adsorbed Al(iPr-amd)(CH$_3$)$_2$ on NiAl(100) with Al termination, iPr-amd: N,N'-diisopropylacetamidinate
functional: r2SCAN+rVV10//rev-vdW-DF2
remark: the same calculation in rev-vdW-DF2 missed its lab check; some starts fell apart, so it may be short-lived
adsorption energy (negative if bound): -2.52 eV
formation energy (against Al(s), CH4(g), NH3(g) and H2(g)): 5.12 eV

Si3H8 adsorbed on Ni/Si-terminated NiSi(111) precovered with 6.9 Cl per nm², 1.16 nm² cell
functional: optB88-vdW//rev-vdW-DF2
remark: the same calculation in rev-vdW-DF2 missed its lab check on clean surfaces; an adsorbed state may be short-lived
adsorption energy (negative if bound): -0.61 eV

Ru(PhEt)(chd) adsorbed on Ru(10-15) precovered with 1.2 PhEt per nm², 1.69 nm² cell, PhEt: ethylbenzene, chd: 1,3-cyclohexadiene
functional: rev-vdW-DF2
remark: this method missed its lab check on clean surfaces; an adsorbate's ring lies on the surface, and has nearly left its metal
adsorption energy (negative if bound): -5.32 eV

Rh(hfac)(CO)2 adsorbed on Rh(211) precovered with 5.6 Al per nm², 1.78 nm² cell, hfac: hexafluoroacetylacetonate
functional: r2SCAN+rVV10//rev-vdW-DF2
remark: the same calculation in rev-vdW-DF2 missed its lab check on clean surfaces; it may split as it lands; the slab's lower magnetic state isn't used
adsorption energy (negative if bound): -6.16 eV

O$_2$ adsorbed on hydroxylated α-Al$_2$O$_3$(0001), with 5.1 terminal OH and 5.1 bridging OH per nm², coverage 0.73 per nm², intact
functional: HSE06-D3//r2SCAN+rVV10
remark: not checked against measurements
adsorption energy (negative if bound): -0.08 eV

adsorbed NH$_3$ on Mo(321) with preadsorbed C$_6$H$_6$ at 1.2 per nm², 1.67 nm² cell
functional: rev-vdW-DF2
remark: this method missed its lab check on clean surfaces
adsorption energy (negative if bound): -1.09 eV

CO adsorbed on Ir(211) precovered with 9.1 O per nm², 1.09 nm² cell
functional: RPBE//rev-vdW-DF2
remark: the same calculation in rev-vdW-DF2 missed its lab check on clean surfaces; the layer has a lower arrangement that the search missed; the search may have missed a lower arrangement of the layer
adsorption energy (negative if bound): -1.29 eV
change in adsorption energy from the clean surface (positive if weaker): 0.85 eV

adsorbed RhCl₃ on RhAl(110) (mixed Al/Rh termination, CH₃ precoverage 7.9 nm⁻²), slab cell with a surface area of 1.01 nm²
functional: r2SCAN+rVV10//rev-vdW-DF2
remark: the same calculation in rev-vdW-DF2 missed its lab check on clean surfaces; an adsorbed state may be short-lived
adsorption energy (negative if bound): -2.61 eV

Ti(N(CH3)2)2Cl2 adsorbed on Al-terminated γ-TiAl(110) precovered with 3.7 N(CH3)2 per nm², 1.37 nm² cell
functional: r2SCAN+rVV10//rev-vdW-DF2
remark: the same calculation in rev-vdW-DF2 missed its lab check on clean surfaces; the slab's lower magnetic state isn't used
adsorption energy (negative if bound): -0.64 eV

CH$_3$ adsorbed on the Si-terminated (011) surface of MnP-type RhSi (axes b < a < c) with 20.2 Rh per nm² adsorbed beforehand, 1.58 nm² cell
functional: optB88-vdW//rev-vdW-DF2
remark: the same calculation in rev-vdW-DF2 missed its lab check on clean surfaces
adsorption energy (negative if bound): -2.30 eV
change in adsorption energy from the clean surface (positive if weaker): 0.33 eV

CoCp(CO)2 adsorbed on Co/Si-terminated CoSi(100) precovered with 15.4 H per nm², 1.56 nm² cell
functional: RPBE//rev-vdW-DF2
remark: the same calculation in rev-vdW-DF2 missed its lab check on clean surfaces
adsorption energy (negative if bound): 0.27 eV
change in adsorption energy from the clean surface (positive if weaker): 1.06 eV

N2H4 adsorbed on bare β-Si3N4(0001), coverage 0.67 per nm², intact
functional: RPBE-D3//r2SCAN+rVV10
remark: not checked against measurements; the surface is metastable, as it has a lower form
adsorption energy (negative if bound): -2.69 eV

Ru(C6H6)(chd) adsorbed on Al-terminated RuAl(100) precovered with 22.3 Ru per nm², 1.61 nm² cell, chd: 1,3-cyclohexadiene
functional: r2SCAN+rVV10//rev-vdW-DF2
remark: the same calculation in rev-vdW-DF2 missed its lab check on clean surfaces; the surface itself rearranges; may include the slab's own magnetism; an adsorbate's ring lies on the surface, and has nearly left its metal; it may split as it lands; the search may have missed a lower arrangement of the layer
adsorption energy (negative if bound): -6.94 eV

Ru(EtCp)2 adsorbed on aminated monoclinic HfO2(001), with 3.8 bridging NH2 and 3.8 bridging OH per nm², coverage 0.95 per nm², intact
functional: rev-vdW-DF2//r2SCAN+rVV10
remark: not checked against measurements; the surface is metastable, as it has a lower form
adsorption energy (negative if bound): -0.78 eV

NiCp(NO) adsorbed on Ni-terminated δ-Ni2Si(100) (axes b < a < c) precovered with 22.9 Ni per nm², 1.05 nm² cell
functional: rev-vdW-DF2
remark: this method missed its lab check on clean surfaces
adsorption energy (negative if bound): -3.79 eV

GaEt3 adsorbed on Ge(100)-(2×1), with one OH and one H on each dimer, and every OH on the same side of the row, coverage 0.78 per nm², intact
functional: HSE06-D3//r2SCAN+rVV10
remark: not checked against measurements; at best metastable, as a reacted form is lower in r2SCAN+rVV10
adsorption energy (negative if bound): -1.20 eV

MeOH adsorbed on fluorinated anatase TiO2(001), with 4.7 terminal F per nm², coverage 0.78 per nm², intact
functional: HSE06-D3//r2SCAN+rVV10
remark: not checked against measurements; the real surface's reconstruction is left out
adsorption energy (negative if bound): -1.04 eV

adsorbed H$_2$ on tetragonal MoSi$_2$(112) (Si termination, 8.1 Cl/nm² preadsorbed), 1.24 nm² cell
functional: rev-vdW-DF2
remark: this method missed its lab check on clean surfaces; the surface itself rearranges; the layer rearranges into a lower form than its reference; may include a further rebuilding of the surface
adsorption energy (negative if bound): -0.07 eV
change in adsorption energy from the clean surface (positive if weaker): 0.00 eV

H$_2$ adsorbed on CsCl-type RuSi(110), Ru/Si termination, F precoverage 15.4 nm⁻², 0.97 nm² cell
functional: r2SCAN+rVV10//rev-vdW-DF2
remark: the same calculation in rev-vdW-DF2 missed its lab check on clean surfaces; the surface itself rearranges; the layer rearranges into a lower form than its reference; an adsorbed state may be short-lived; the layer has a lower arrangement that the search missed; the search may have missed a lower arrangement of the layer; may include a further rebuilding of the surface; the layer is metastable
adsorption energy (negative if bound): 0.31 eV
change in adsorption energy from the clean surface (positive if weaker): 0.80 eV

AlCpCl2 adsorbed on Al-terminated Ni2Al3(10-11)
functional: RPBE//rev-vdW-DF2
remark: the same calculation in rev-vdW-DF2 missed its lab check
adsorption energy (negative if bound): -1.46 eV
formation energy (against Al(s), CH4(g), HCl(g) and H2(g)): 2.97 eV

Hf(NEtMe)4 adsorbed on Si(100)-(2×1), with one F on each dimer atom, coverage 0.42 per nm², intact
functional: HSE06-D3//r2SCAN+rVV10
remark: not checked against measurements; partly dissociated, with a bond stretched by over 18%; at best metastable, as a reacted form is lower in r2SCAN+rVV10
adsorption energy (negative if bound): -1.14 eV

EtOH adsorbed on TiN(111), with a full layer of F in the places of the next N, coverage 1.08 per nm², intact
functional: vdW-DF2
remark: not checked against measurements; an idealized termination
adsorption energy (negative if bound): -0.27 eV

CO adsorbed on fluorinated bixbyite Y$_2$O$_3$(111) with 9.3 F per nm², coverage 0.52 per nm², intact
functional: r2SCAN+rVV10
remark: not checked against measurements; one of several forms of this termination
adsorption energy (negative if bound): -0.39 eV

(2,4-dimethylpentadienyl)(ethylcyclopentadienyl)ruthenium adsorbed on bare α-MoO3(010), coverage 0.77 per nm², intact
functional: RPBE-D3//r2SCAN+rVV10
remark: not checked against measurements; the gap nearly closes, so it's sensitive to the cell and method
adsorption energy (negative if bound): -1.02 eV